First-principles data

With r2SCAN+DMFT at 600 K with a fixed double counting, paramagnetic, we obtain for LaCo2Ga5 intermetallic (Immm) a paramagnetic DMFT band gap of 0.0 eV, a DMFT mass enhancement of 1.22, a γ_DMFT per f.u. of 11.6 mJ/(mol K²), a largest DMFT instantaneous local moment m_inst along the spin quantisation axis of 1.37 μB and a maximum single-axis long-lived local moment of the paramagnetic phase from DMFT of 0.11 μB.
With the RPA on a second structure type (on r2SCAN's orbitals), we obtain for rock-salt FNa (Fm-3m) a relative energy of the zincblende structure in the random-phase approximation of 112 meV/atom.
With r2SCAN, we obtain for the zirconium gallium carbide Zr5Ga2C3 (R-3m) a bulk modulus B of 147 GPa.
With r2SCAN, we obtain for Ti6Ni7Al16 (Fm-3m) a rigidity modulus of 103 GPa and an E of 250 GPa.
Calculations on the cobalt aluminum germanide Co2AlGe (Fm-3m) with r2SCAN yield a volumetric mass density of 7.85 g cm⁻³, an E_compound − E_competing phases of 56 meV/atom, a cohesive energy (E_coh) of 4.50 eV/atom and a density of states at the Fermi level of 0.27 per eV per atom.
Calculations on the (11-20) surface of HgAl2Sb2O7 (R32) with r2SCAN yield a surface energy of 0.42 J m-2.
With r2SCAN, we obtain for the zirconium molybdenum oxide Zr2MoO6 (C2/m) a calculated band-gap energy of 0.45 eV.
Calculations on Ba2I2O (Ibam) with r2SCAN yield a volumetric mass density of 4.95 g cm⁻³, an E_compound − E_competing phases of -40 meV/atom and a cohesive energy (E_coh) of 4.37 eV/atom.